Calculated properties

Ru$_{2}$Rh [Cmcm, #63], ε_[100] = -0.8%, uniaxial by DFT (r2SCAN) → distance from Rh to its farthest first-shell neighbor 2.734 Å, avg. transverse strain ε$_{T}$ 0.194 %